Relaxed structures from a DFT study of these cases:
- tetrakis(dimethylamido)zirconium adsorbed on a full inhibitor layer of butanethiol (bound by BuSH + OH* → C4H9S* + H2O; 3.0 per nm²) on hydroxylated monoclinic ZrO2(-111), with 4.5 bridging OH per nm²
- the reaction O-H* + Zr(NMe2)4 → O-Zr(NMe2)3* + HNMe2 (Zr(NMe2)4 = tetrakis(dimethylamido)zirconium) at a full inhibitor layer of butanethiol (bound by BuSH + OH* → C4H9S* + H2O; 3.0 per nm²) on hydroxylated monoclinic ZrO2(-111), with 4.5 bridging OH per nm²
- the reaction [C4H9S]* + Zr(NMe2)4 → NMe2* + [C4H9S]Zr(NMe2)3 (Zr(NMe2)4 = tetrakis(dimethylamido)zirconium) at a full inhibitor layer of butanethiol (bound by BuSH + OH* → C4H9S* + H2O; 3.0 per nm²) on hydroxylated monoclinic ZrO2(-111), with 4.5 bridging OH per nm²
- tetrakis(dimethylamido)zirconium adsorbed on a full inhibitor layer of butanethiol (bound by BuSH + OH* → C4H9S* + H2O; 3.0 per nm²), less one molecule per cell, on hydroxylated monoclinic ZrO2(-111), with 4.5 bridging OH per nm²
- the reaction O-H* + Zr(NMe2)4 → O-Zr(NMe2)3* + HNMe2 (Zr(NMe2)4 = tetrakis(dimethylamido)zirconium) at a full inhibitor layer of butanethiol (bound by BuSH + OH* → C4H9S* + H2O; 3.0 per nm²), less one molecule per cell, on hydroxylated monoclinic ZrO2(-111), with 4.5 bridging OH per nm²
- the reaction Zr(NMe2)4 → Zr(NMe2)3* + NMe2* (Zr(NMe2)4 = tetrakis(dimethylamido)zirconium) at a full inhibitor layer of butanethiol (bound by BuSH + OH* → C4H9S* + H2O; 3.0 per nm²), less one molecule per cell, on hydroxylated monoclinic ZrO2(-111), with 4.5 bridging OH per nm²
- the reaction Zr(NMe2)4 → Zr(NMe2)4* (between the inhibitors; Zr(NMe2)4 = tetrakis(dimethylamido)zirconium) at a full inhibitor layer of butanethiol (bound by BuSH + OH* → C4H9S* + H2O; 3.0 per nm²), less one molecule per cell, on hydroxylated monoclinic ZrO2(-111), with 4.5 bridging OH per nm²
- the reaction [C4H9S]* + Zr(NMe2)4 → NMe2* + [C4H9S]Zr(NMe2)3 (Zr(NMe2)4 = tetrakis(dimethylamido)zirconium) at a full inhibitor layer of butanethiol (bound by BuSH + OH* → C4H9S* + H2O; 3.0 per nm²), less one molecule per cell, on hydroxylated monoclinic ZrO2(-111), with 4.5 bridging OH per nm²

They can include metastable forms and reference structures, such as a clean host or a free molecule. Learned potentials proposed many of the starting structures, and made any amorphous part.

A slab (C24H68N4O74S4Zr37), relaxed in r2SCAN+rVV10 with the first 45 atoms held:
211
Lattice="11.9703 0 0 -4.9808 11.1149 0 0 0 32.5" pbc="T T F"
H 0.136 2.003 6.001
H 6.455 5.707 6.001
H 0.808 9.414 6
H 7.439 2.711 6.131
H 1.79 6.416 6.131
H -3.862 10.115 6.135
O -0.314 2.757 6.399
O 6.005 6.461 6.4
O 0.357 10.167 6.4
O 7.946 3.331 6.665
O 2.297 7.037 6.664
O -3.355 10.739 6.665
O 10.665 0.424 7.316
O 5.014 4.129 7.315
O -0.636 7.834 7.316
O 4.149 0.677 7.63
O 8.146 0.699 7.563
Zr 9.684 2.355 7.648
O -1.501 4.382 7.631
O 2.496 4.404 7.561
Zr 4.033 6.059 7.648
O -3.155 8.109 7.562
O 4.819 8.087 7.63
Zr -1.617 9.764 7.648
Zr 3.741 2.632 8.046
Zr -1.91 6.337 8.046
Zr 4.411 10.042 8.046
Zr 6.226 0.108 8.101
Zr 0.575 3.813 8.1
Zr 6.894 7.518 8.101
O 1.751 2.014 8.175
O 8.07 5.719 8.178
O 2.42 9.424 8.178
Zr 0.501 0.4 8.405
Zr 6.821 4.106 8.405
Zr 1.17 7.811 8.405
O 5.89 2.14 8.743
O 0.24 5.845 8.743
O 6.559 9.55 8.743
O -0.659 2.231 9.026
O 5.661 5.936 9.027
O 0.01 9.641 9.027
O 8.57 3.07 9.241
O 2.919 6.775 9.241
O -2.731 10.48 9.241
O 3.8 2.997 9.992
O -1.85 6.723 9.973
O 4.459 10.408 9.991
O 6.685 0.189 10.33
O 1.029 3.891 10.308
O 7.339 7.601 10.312
O 0.242 0.318 10.539
O 6.562 4.011 10.547
O 0.913 7.728 10.543
Zr -0.091 5.736 10.841
Zr 6.222 9.438 10.841
Zr 5.561 2.034 10.855
O -1.405 4.165 11.035
O 4.257 0.467 11.058
O 4.921 7.865 11.066
Zr -0.277 2.329 11.163
Zr 6.04 6.038 11.188
Zr 0.398 9.741 11.193
Zr 8.625 3.542 11.253
Zr 2.97 7.245 11.271
Zr -2.68 10.974 11.256
O 9.733 1.717 11.4
O 4.087 5.43 11.412
O -1.556 9.152 11.424
Zr 8.425 0.143 11.594
Zr 2.772 3.862 11.573
Zr -2.874 7.576 11.553
O 1.798 1.875 11.877
O 8.113 5.569 11.853
O 2.469 9.253 11.892
O 7.303 1.985 12.128
O 1.651 5.699 12.076
O -4.002 9.417 12.071
O -1.12 6.619 12.401
O 5.209 10.307 12.439
O 4.573 2.943 12.455
O -0.218 2.769 13.172
O 6.07 6.424 13.23
O 0.473 10.213 13.227
O 8.954 3.637 13.435
O -2.353 11.085 13.429
O 3.334 7.325 13.516
O -3.208 7.46 13.635
O 8.08 0 13.705
O 2.462 3.777 13.666
Zr 1.502 1.777 14.033
Zr 7.865 5.46 13.994
Zr 2.235 9.129 14.046
O 0.906 7.582 14.214
O 0.24 0.181 14.298
Zr 7.75 2.053 14.31
Zr 2.061 5.757 14.319
Zr -1.094 6.999 14.347
Zr -3.565 9.481 14.278
Zr 4.576 3.32 14.402
O 6.59 3.872 14.426
Zr 5.244 10.662 14.383
O 0.103 5.177 14.61
O 5.793 1.473 14.732
O 9.797 1.525 14.733
O 6.48 8.896 14.743
Zr -0.664 11.045 14.743
Zr -1.299 3.603 14.751
O -1.51 8.978 14.77
Zr 5.067 7.254 14.911
O 4.08 5.301 14.99
O 3.312 1.823 15.104
O -2.33 5.485 15.097
O 4.011 9.119 15.181
O 6.961 6.386 15.65
O 0.438 2.677 15.708
H 0.943 3.222 16.323
H 7.495 6.911 16.251
S 1.005 9.804 16.333
H 7.481 0.587 16.475
H -0.108 7.458 16.561
S -2.743 10.327 16.611
S 8.956 2.872 16.703
H 5.633 4.964 16.803
S 1.935 6.289 16.912
H -0.414 5.766 17.085
H 6.259 8.59 17.099
H 0.254 0.501 17.169
C 2.101 10.972 17.181
H 5.623 2.279 17.264
H 8.307 5.1 17.323
C 0.182 6.664 17.269
N 4.93 6.926 17.336
H 4.487 0.936 17.36
H 2.942 10.383 17.549
C 1.237 0.354 17.623
H 1.736 1.328 17.624
C 5.231 5.512 17.655
C 8.32 4.141 17.842
C 5.96 7.852 17.85
C 5.242 1.492 17.929
H 4.309 4.973 17.947
H 7.288 3.871 18.077
H 6.857 7.335 18.21
H -1.767 8.467 18.16
C 6.385 0.576 18.321
H 1.875 4.165 18.534
H 5.937 5.431 18.481
H -2.199 6.801 18.504
C -0.091 7.217 18.654
H 5.609 8.443 18.709
H 7.137 1.176 18.845
C -1.548 7.625 18.824
H 0.548 8.093 18.812
H 3.799 2.812 18.874
H -1.785 4.402 18.894
H -4.283 9.924 19.021
C -3.85 10.932 19.042
H 1.036 10.942 19.032
C 9.128 4.226 19.132
Zr 3.549 7.001 19.14
H 4.626 10.099 19.117
C 4.581 2.105 19.151
H 0.185 6.477 19.409
H 9.329 2.116 19.47
H -2.84 10.81 19.451
H 11.241 0.736 19.624
C 1.703 4.343 19.597
H 8.787 5.108 19.692
H 4.124 1.333 19.777
H 5.313 2.636 19.765
H 0.61 4.391 19.752
H 0.678 1.737 19.899
N 3.086 8.876 19.907
C 3.913 10.067 19.943
H 3.304 10.975 19.877
C 0.311 0.708 19.967
C 9.001 3.001 20.025
N 2.363 5.546 20.04
H 2.057 3.468 20.164
H 7.94 2.845 20.26
C -1.863 8 20.265
H -2.899 8.325 20.383
N 5.071 6.58 20.528
H 4.613 4.538 20.643
H -1.222 8.82 20.602
H 6.353 4.891 20.687
H 5.833 8.528 20.785
H 1.472 9.873 20.847
H -1.698 7.154 20.939
H 7.043 7.247 20.92
H 4.481 10.143 20.884
C 5.355 5.247 21.008
H 1.412 8.115 20.954
C 2.088 8.97 20.963
H -1.108 3.239 21.112
C 5.993 7.509 21.136
C 9.794 3.135 21.317
C 0.375 0.238 21.415
C 2.186 5.679 21.476
H 7.004 10.326 21.512
H 1.131 5.863 21.738
H 1.403 0.259 21.784
H 9.478 4.016 21.881
H 2.785 6.498 21.876
H 9.662 2.263 21.96
H 2.491 4.76 22
H 2.557 9.025 21.958
H -0.228 0.867 22.071
H 5.353 5.207 22.109
H 5.893 7.522 22.233

A slab (C24H68N4O74S4Zr37), relaxed in r2SCAN+rVV10 with the first 45 atoms held:
211
Lattice="11.9703 0 0 -4.9808 11.1149 0 0 0 32.5" pbc="T T F"
H 0.136 2.003 6.001
H 6.455 5.707 6.001
H 0.808 9.414 6
H 7.439 2.711 6.131
H 1.79 6.416 6.131
H -3.862 10.115 6.135
O -0.314 2.757 6.399
O 6.005 6.461 6.4
O 0.357 10.167 6.4
O 7.946 3.331 6.665
O 2.297 7.037 6.664
O -3.355 10.739 6.665
O 10.665 0.424 7.316
O 5.014 4.129 7.315
O -0.636 7.834 7.316
O 4.149 0.677 7.63
O 8.146 0.699 7.563
Zr 9.684 2.355 7.648
O -1.501 4.382 7.631
O 2.496 4.404 7.561
Zr 4.033 6.059 7.648
O -3.155 8.109 7.562
O 4.819 8.087 7.63
Zr -1.617 9.764 7.648
Zr 3.741 2.632 8.046
Zr -1.91 6.337 8.046
Zr 4.411 10.042 8.046
Zr 6.226 0.108 8.101
Zr 0.575 3.813 8.1
Zr 6.894 7.518 8.101
O 1.751 2.014 8.175
O 8.07 5.719 8.178
O 2.42 9.424 8.178
Zr 0.501 0.4 8.405
Zr 6.821 4.106 8.405
Zr 1.17 7.811 8.405
O 5.89 2.14 8.743
O 0.24 5.845 8.743
O 6.559 9.55 8.743
O -0.659 2.231 9.026
O 5.661 5.936 9.027
O 0.01 9.641 9.027
O 8.57 3.07 9.241
O 2.919 6.775 9.241
O -2.731 10.48 9.241
O 3.8 3.002 9.995
O -1.858 6.724 9.978
O 4.458 10.416 9.989
O 6.681 0.191 10.327
O 1.029 3.881 10.307
O 7.344 7.591 10.3
O 0.245 0.321 10.542
O 6.566 4.013 10.541
O 0.911 7.732 10.539
Zr -0.094 5.735 10.845
Zr 6.223 9.437 10.843
Zr 5.556 2.034 10.862
O -1.404 4.169 11.044
O 4.253 0.466 11.064
Zr 6.052 6.027 11.136
O 4.919 7.868 11.053
Zr -0.272 2.331 11.167
Zr 0.398 9.745 11.179
Zr 8.625 3.546 11.262
Zr 2.964 7.241 11.263
Zr -2.685 10.964 11.267
O 9.733 1.725 11.407
O 4.1 5.429 11.415
O -1.551 9.151 11.432
Zr 8.427 0.152 11.596
Zr 2.776 3.863 11.585
Zr -2.876 7.575 11.569
O 1.801 1.87 11.894
O 8.112 5.569 11.88
O 2.46 9.261 11.892
O 7.302 1.99 12.119
O 1.648 5.688 12.05
O -4.002 9.405 12.058
O -1.113 6.641 12.413
O 5.217 10.325 12.439
O 4.573 2.935 12.472
O -0.222 2.766 13.177
O 6.116 6.488 13.162
O 0.487 10.244 13.23
O 8.961 3.656 13.442
O 3.309 7.311 13.456
O -2.363 11.06 13.452
O 8.09 0.014 13.711
O 2.473 3.775 13.69
O -3.2 7.466 13.67
Zr 1.502 1.775 14.044
Zr 7.868 5.466 14.04
Zr 2.228 9.132 14.041
Zr 7.756 2.058 14.327
O 0.917 7.588 14.27
Zr -3.551 9.477 14.329
O 0.251 0.18 14.354
Zr 4.576 3.316 14.429
O 6.583 3.892 14.37
Zr 2.057 5.749 14.355
Zr -1.085 7.009 14.364
Zr 5.251 10.674 14.39
O 0.079 5.179 14.576
Zr 5.084 7.257 14.684
O 6.47 8.866 14.655
Zr -0.631 11.028 14.742
O 5.802 1.497 14.785
O 9.818 1.542 14.753
Zr -1.305 3.606 14.756
O -1.47 9.002 14.808
O 4.147 5.326 14.962
O 3.315 1.771 15.091
O -2.343 5.507 15.118
O 4.015 9.091 15.114
O 0.45 2.709 15.727
O 6.763 6.359 15.736
H 0.974 3.326 16.261
H 7.294 6.956 16.277
S 1.065 9.857 16.385
S 8.795 2.919 16.642
H 7.15 0.854 16.703
H 5.908 10.181 16.701
S -2.979 10.068 16.761
H 3.285 10.59 16.819
S 2.074 6.034 16.871
H 0.099 7.426 16.943
H 0.584 0.879 17.015
H -0.294 5.682 16.987
H 6.99 4.468 17.095
C 2.31 10.974 17.124
H 3.003 3.495 17.29
C 0.37 6.455 17.386
H 4.337 2.362 17.603
H 4.429 8.354 17.637
C -4.289 11.062 17.568
C 7.802 4.039 17.685
H 8.984 5.841 17.652
C 6.321 10.394 17.699
H 2.683 1.84 17.862
C 3.353 2.699 17.969
H 6.988 8.379 17.958
H 5.635 11.11 18.169
H 7.36 3.379 18.436
C 8.593 5.128 18.388
H 0.454 2.462 18.495
H -0.564 3.897 18.548
C 6.315 9.08 18.462
H 1.062 0.186 18.571
C 4.924 8.483 18.607
C 2.244 11.075 18.639
H 6.009 1.715 18.708
H 5.103 0.224 18.774
H 4.214 5.059 18.807
H 9.463 4.685 18.881
H 6.848 6.259 18.938
C 0.208 6.531 18.898
H 8.135 0.484 18.96
C 6.009 0.713 19.147
H 10.765 2.34 19.089
C -0.304 2.976 19.096
H -0.866 6.541 19.116
H 4.944 7.509 19.1
H 0.444 8.654 19.081
H 2.282 10.076 19.082
H 5.43 3.835 19.211
H 4.282 9.139 19.199
N 3.432 3.164 19.333
H 0.612 5.616 19.349
H 1.925 7.745 19.338
C 7.739 5.848 19.427
H -3.053 7.668 19.436
C 4.428 4.206 19.469
C 0.848 7.748 19.547
H 6.757 9.247 19.451
H -1.55 10.863 19.757
H -2.95 9.826 20.023
C 8.5 6.95 20.148
H 7.371 5.116 20.155
N 0.182 3.232 20.429
H 4.477 4.573 20.497
C -2.266 10.535 20.511
C 5.977 0.819 20.664
H -2.64 6.537 20.726
Zr 2.113 2.586 20.816
H 7.858 7.501 20.839
H -1.163 4.795 20.905
H 6.88 1.309 21.039
H 5.115 1.398 21.005
C 0.596 7.78 21.048
N 2.008 0.547 21.07
H 0.939 10.945 21.125
C -0.825 3.816 21.28
H -0.473 7.861 21.258
H -1.716 9.975 21.282
H 10.249 3.176 21.351
H 0.951 6.864 21.527
H 1.095 8.623 21.53
H 7.197 10.612 21.484
H 2.479 5.228 21.63
C 0.962 0.127 21.983
H -0.438 3.965 22.291
H 0.436 0.993 22.401
N 2.641 3.381 22.623
C 2.702 4.826 22.628
H -3.613 10.664 22.828
H 3.698 5.201 22.911
H 1.97 5.268 23.32
H 2.838 1.716 23.87
C 2.894 2.804 23.922
H 3.892 3.074 24.297
H 2.164 3.149 24.671

A slab (C24H68N4O74S4Zr37), relaxed in r2SCAN+rVV10 with the first 45 atoms held:
211
Lattice="11.9703 0 0 -4.9808 11.1149 0 0 0 32.5" pbc="T T F"
H 0.136 2.003 6.001
H 6.455 5.707 6.001
H 0.808 9.414 6
H 7.439 2.711 6.131
H 1.79 6.416 6.131
H -3.862 10.115 6.135
O -0.314 2.757 6.399
O 6.005 6.461 6.4
O 0.357 10.167 6.4
O 7.946 3.331 6.665
O 2.297 7.037 6.664
O -3.355 10.739 6.665
O 10.665 0.424 7.316
O 5.014 4.129 7.315
O -0.636 7.834 7.316
O 4.149 0.677 7.63
O 8.146 0.699 7.563
Zr 9.684 2.355 7.648
O -1.501 4.382 7.631
O 2.496 4.404 7.561
Zr 4.033 6.059 7.648
O -3.155 8.109 7.562
O 4.819 8.087 7.63
Zr -1.617 9.764 7.648
Zr 3.741 2.632 8.046
Zr -1.91 6.337 8.046
Zr 4.411 10.042 8.046
Zr 6.226 0.108 8.101
Zr 0.575 3.813 8.1
Zr 6.894 7.518 8.101
O 1.751 2.014 8.175
O 8.07 5.719 8.178
O 2.42 9.424 8.178
Zr 0.501 0.4 8.405
Zr 6.821 4.106 8.405
Zr 1.17 7.811 8.405
O 5.89 2.14 8.743
O 0.24 5.845 8.743
O 6.559 9.55 8.743
O -0.659 2.231 9.026
O 5.661 5.936 9.027
O 0.01 9.641 9.027
O 8.57 3.07 9.241
O 2.919 6.775 9.241
O -2.731 10.48 9.241
O 3.801 2.996 9.993
O -1.846 6.729 9.971
O 4.457 10.41 9.991
O 6.686 0.189 10.331
O 1.03 3.891 10.307
O 7.338 7.601 10.309
O 0.241 0.319 10.539
O 6.561 4.009 10.548
O 0.915 7.73 10.545
Zr -0.09 5.736 10.841
Zr 6.222 9.438 10.839
Zr 5.562 2.033 10.856
O -1.406 4.166 11.027
O 4.256 0.467 11.057
O 4.919 7.866 11.062
Zr -0.275 2.331 11.161
Zr 6.038 6.038 11.186
Zr 0.399 9.742 11.195
Zr 8.627 3.541 11.251
Zr 2.97 7.249 11.277
Zr -2.681 10.976 11.257
O 9.736 1.718 11.407
O 4.087 5.43 11.415
O -1.554 9.154 11.434
Zr -2.874 7.578 11.548
Zr 8.425 0.141 11.598
Zr 2.773 3.859 11.575
O 8.114 5.57 11.845
O 1.797 1.874 11.876
O 2.466 9.258 11.902
O 7.304 1.983 12.131
O 1.654 5.698 12.075
O -4.005 9.418 12.067
O -1.128 6.611 12.396
O 5.208 10.304 12.44
O 4.575 2.936 12.46
O -0.198 2.801 13.164
O 6.072 6.427 13.226
O 0.48 10.242 13.227
O 8.957 3.64 13.431
O -2.371 11.092 13.432
O 3.336 7.335 13.514
O -3.206 7.463 13.628
O 8.078 0 13.712
O 2.464 3.771 13.668
Zr 1.502 1.784 14.043
Zr 7.87 5.463 13.985
Zr 2.235 9.135 14.066
O 0.893 7.602 14.172
O 0.238 0.181 14.318
Zr 7.756 2.054 14.31
Zr 2.062 5.76 14.307
Zr -1.093 7.007 14.34
Zr -3.571 9.478 14.274
Zr 4.578 3.318 14.407
O 6.597 3.878 14.424
Zr 5.242 10.656 14.383
O 0.112 5.184 14.598
O 9.806 1.526 14.704
Zr -1.294 3.617 14.734
Zr -0.663 11.049 14.731
O 5.796 1.492 14.76
O 6.476 8.892 14.752
O -1.509 8.991 14.755
Zr 5.074 7.246 14.913
O 4.081 5.301 14.968
O 3.317 1.808 15.109
O -2.326 5.491 15.094
O 4.013 9.121 15.192
O 6.99 6.403 15.633
O 0.419 2.684 15.711
H 7.531 6.966 16.192
S 0.968 9.867 16.363
H 0.248 2.125 16.475
H -0.161 7.54 16.575
S -2.787 10.248 16.628
H 6.989 0.901 16.722
S 8.989 2.832 16.69
H 5.766 4.89 16.705
S 1.974 6.519 16.825
H -0.311 5.796 17.007
H 0.122 0.251 17.221
C 0.208 6.732 17.23
N 4.963 6.79 17.322
H 6.179 8.543 17.299
C 1.929 11.097 17.301
H 8.269 5.025 17.354
H 2.93 10.684 17.433
C 5.262 5.357 17.551
C 1.126 0.187 17.663
H 1.563 1.193 17.692
H 4.328 4.786 17.707
H 1.863 4.106 17.891
C 8.323 4.059 17.858
C 5.996 7.661 17.923
H 4.221 0.448 17.982
H 5.057 1.991 18.129
H 7.304 3.742 18.092
H 6.95 7.144 18.081
H -1.799 8.392 18.241
H 5.89 5.223 18.431
H -2.167 6.692 18.455
C 6.267 0.283 18.645
C 4.93 1.007 18.602
C -0.079 7.175 18.655
C -1.553 7.514 18.844
H -1.786 4.36 18.904
H 5.72 8.041 18.919
H 0.533 8.054 18.887
H 4.454 9.744 18.913
C 1.662 4.05 18.961
H -4.323 9.709 19.028
H 0.564 4.054 19.094
C 9.134 4.145 19.143
Zr 3.523 6.696 19.073
C -3.929 10.731 19.073
H 6.973 0.9 19.215
H 1.168 10.458 19.196
H 2.012 3.074 19.331
H 0.223 6.383 19.346
H 9.385 2.03 19.43
H -2.909 10.639 19.463
H 11.141 0.469 19.687
H 8.769 5.004 19.723
N 2.292 5.13 19.685
C 3.917 9.708 19.864
H 3.304 10.613 19.924
C 0.212 0.45 20.031
C 4.367 1.164 20.01
H 0.556 1.489 20.011
H 3.413 1.695 20.017
C 9.049 2.897 20.01
N 3.11 8.509 19.974
H 4.634 4.052 20.205
H 7.996 2.713 20.258
C -1.898 7.768 20.304
H -2.951 8.03 20.432
H 4.206 0.184 20.467
H 6.32 4.493 20.546
N 4.936 6.105 20.524
H 5.059 1.716 20.653
H -1.301 8.593 20.706
H 4.661 9.786 20.674
C 5.267 4.724 20.789
H -1.694 6.886 20.919
H -1.047 3.166 21.069
C 2.025 4.982 21.103
H 6.832 6.871 21.103
H 1.627 7.689 21.225
H 5.481 8.015 21.211
C 2.279 8.563 21.161
H 1.63 9.452 21.157
C 9.862 3.021 21.29
H 0.957 5.137 21.334
C 5.756 6.968 21.341
H 2.284 3.97 21.455
H 6.961 9.981 21.495
C -4.694 11.027 21.454
H 2.61 5.692 21.69
H -3.669 11.072 21.83
H 9.77 2.129 21.913
H 9.528 3.877 21.883
H 5.132 4.47 21.853
H 11.624 0.481 22.137
H 2.884 8.606 22.081
H 5.652 6.731 22.412

A slab (C16H44O74S4Zr36), relaxed in r2SCAN+rVV10 with the first 45 atoms held:
174
Lattice="11.9703 0 0 -4.9808 11.1149 0 0 0 30" pbc="T T F"
H 0.136 2.003 6.001
H 6.455 5.707 6.001
H 0.808 9.414 6
H 7.439 2.711 6.131
H 1.79 6.416 6.131
H -3.862 10.115 6.135
O -0.314 2.757 6.399
O 6.005 6.461 6.4
O 0.357 10.167 6.4
O 7.946 3.331 6.665
O 2.297 7.037 6.664
O -3.355 10.739 6.665
O 10.665 0.424 7.316
O 5.014 4.129 7.315
O -0.636 7.834 7.316
O 4.149 0.677 7.63
O 8.146 0.699 7.563
Zr 9.684 2.355 7.648
O -1.501 4.382 7.631
O 2.496 4.404 7.561
Zr 4.033 6.059 7.648
O -3.155 8.109 7.562
O 4.819 8.087 7.63
Zr -1.617 9.764 7.648
Zr 3.741 2.632 8.046
Zr -1.91 6.337 8.046
Zr 4.411 10.042 8.046
Zr 6.226 0.108 8.101
Zr 0.575 3.813 8.1
Zr 6.894 7.518 8.101
O 1.751 2.014 8.175
O 8.07 5.719 8.178
O 2.42 9.424 8.178
Zr 0.501 0.4 8.405
Zr 6.821 4.106 8.405
Zr 1.17 7.811 8.405
O 5.89 2.14 8.743
O 0.24 5.845 8.743
O 6.559 9.55 8.743
O -0.659 2.231 9.026
O 5.661 5.936 9.027
O 0.01 9.641 9.027
O 8.57 3.07 9.241
O 2.919 6.775 9.241
O -2.731 10.48 9.241
O 3.803 3.004 9.992
O -1.862 6.719 9.978
O 4.462 10.414 9.993
O 6.683 0.192 10.334
O 1.026 3.882 10.304
O 7.347 7.599 10.305
O 0.244 0.316 10.544
O 6.566 4.012 10.541
O 0.91 7.733 10.541
Zr -0.094 5.736 10.842
Zr 6.223 9.438 10.844
Zr 5.559 2.033 10.86
O 4.918 7.869 11.042
O 4.255 0.467 11.062
O -1.402 4.167 11.053
Zr 6.051 6.028 11.134
Zr -0.271 2.328 11.168
Zr 0.394 9.747 11.197
Zr 8.628 3.543 11.264
Zr 2.963 7.245 11.263
Zr -2.682 10.972 11.266
O 9.732 1.719 11.408
O 4.105 5.431 11.422
O -1.561 9.155 11.424
Zr 8.426 0.146 11.598
Zr 2.775 3.864 11.574
Zr -2.875 7.576 11.571
O 1.8 1.877 11.886
O 8.109 5.564 11.88
O 2.463 9.26 11.889
O 1.65 5.691 12.045
O 7.303 1.989 12.127
O -4.003 9.413 12.086
O -1.114 6.652 12.405
O 4.569 2.93 12.462
O 5.216 10.303 12.454
O -0.233 2.731 13.18
O 6.124 6.525 13.154
O 0.471 10.206 13.244
O 8.96 3.652 13.446
O -2.348 11.087 13.444
O 3.306 7.316 13.458
O 8.083 0.011 13.709
O 2.472 3.776 13.671
O -3.218 7.455 13.668
Zr 1.501 1.784 14.049
Zr 7.87 5.467 14.037
Zr 2.223 9.135 14.042
O 0.25 0.181 14.348
Zr 7.744 2.059 14.321
O 6.579 3.894 14.349
Zr 2.053 5.737 14.348
O 0.929 7.567 14.31
Zr -3.543 9.49 14.306
Zr 4.576 3.327 14.412
Zr -1.087 6.993 14.359
Zr 5.25 10.669 14.4
O 0.064 5.164 14.52
Zr 5.087 7.262 14.679
O 5.806 1.491 14.781
O 9.789 1.522 14.773
Zr -1.301 3.597 14.763
O 6.498 8.886 14.768
O -1.494 8.975 14.763
Zr -0.66 11.046 14.788
O 4.146 5.335 14.945
O 3.318 1.819 15.118
O -2.348 5.503 15.129
O 4.019 9.092 15.128
O 0.454 2.729 15.713
O 6.741 6.333 15.734
H 0.981 3.353 16.243
H 7.254 6.955 16.262
S 1.038 9.771 16.361
S -2.661 10.327 16.632
H 7.526 0.535 16.702
S 8.858 2.948 16.677
H 0.124 7.219 16.651
S 2.007 5.759 16.894
H -0.399 5.575 17.125
H 0.437 0.646 17.167
H 8.364 5.229 17.218
C 0.337 6.364 17.314
C 2.125 10.865 17.334
H 4.546 0.899 17.527
H 1.984 1.415 17.492
H 5.774 2.157 17.484
C 1.428 0.478 17.595
H 2.95 10.234 17.668
C 8.241 4.289 17.753
H 7.173 4.135 17.925
C 5.319 1.395 18.129
H -1.158 8.468 18.306
C 6.385 0.381 18.516
H -1.942 6.93 18.592
C 0.205 6.868 18.741
H -1.894 4.474 18.855
C -1.13 7.578 18.944
H 3.894 2.765 19.035
H 1.027 7.56 18.955
C 1.339 0.074 19.058
H 7.142 0.877 19.134
C 9.01 4.333 19.069
H -4.216 10.259 19.148
H 0.957 10.707 19.133
C 4.662 2.05 19.335
H 9.156 2.219 19.406
H 0.309 6.028 19.437
H -2.636 10.961 19.43
H -0.304 1.373 19.557
H 8.687 5.225 19.622
H 1.277 2.088 19.805
C 0.707 1.159 19.923
H 5.398 2.586 19.941
H 4.191 1.301 19.977
C 8.838 3.11 19.957
H 7.773 2.974 20.179
C -1.379 7.97 20.393
H -2.334 8.487 20.508
H -0.593 8.637 20.758
H -1.28 3.361 21.046
H -1.392 7.091 21.043
C 9.626 3.228 21.253
C 0.661 0.764 21.393
H -4.917 10.975 21.536
H 1.665 0.56 21.771
H 9.293 4.09 21.838
H 9.516 2.339 21.875
H 0.226 1.552 22.009
